acidic B–O hydrolysis (cluster: B(OH)2-OB(OH)2, model for: B2O3, etchant: aq. H3O⁺), 3 further explicit waters, etchant at 1 mol/L, associative path by r2SCAN-D4/SMD//B3LYP-D4 (remark: this method missed its lab check; probably too high, as the hydronium must stay beside the bond) -> relative free energy of the product complex (PC) at 25 °C, with the sum of the isolated reactants set to zero 23.3 kJ mol⁻¹
attack of two HF molecules in water that cleaves the Si–O bond of Si(OSiH3)3-OH (a molecular model of SiO2), 3 further explicit waters, etchant at 1 mol/L, its parts already together, associative path by LC-ωPBE-D3(BJ)/SMD//B3LYP-D4 (remark: this method missed its lab check) -> relative free energy of the product complex (PC) at 25 °C, with the sum of the isolated reactants set to zero 16.5 kJ mol⁻¹